formula  case  functional  remark  result
interstitial C near the interface of SiO2 on the polar faces of 4H-SiC (model 3)  3.6 Å into the 4H-SiC from interface 2, the C face, (000-1), of 4H-SiC against SiO2, bonded to 1 C + 3 Si at charge +2, bonded to 1 C + 3 Si at charge -2  HSE06  one site in one model; this method missed its lab check  +2/+1 trap level above the valence band edge of 4H-SiC 0.82 eV; depth of the +2/+1 charge transition level below the conduction band edge of 4H-SiC 2.31 eV; ε(+2/+1) − E_VBM, a-SiO₂ 3.51 eV; (+2/+1) charge transition level below the CBM of amorphous SiO₂ 3.96 eV; +1/0 trap level above the valence band edge of 4H-SiC 1.51 eV; depth of the +1/0 charge transition level below the conduction band edge of 4H-SiC 1.63 eV
C interstitial near the Al₂O₃/4H-SiC(0001) interface  0.5 Å into the amorphous Al2O3 from interface 2, the C face, (000-1), of 4H-SiC against Al2O3, bonded to 1 C + 3 Si at charge +2, bonded to 2 Al + 1 C + 1 Si at charge -4  r²SCAN  one site in one model; a metastable level in HSE06; includes a wider rearrangement of the stack; involves a charge that breaks a bond of the interface's own; not converged with the cell's size; the same calculation in HSE06 missed its lab check  0/-1 trap level above the valence band edge of 4H-SiC 1.48 eV; -1/-2 trap level above the valence band edge of 4H-SiC 0.54 eV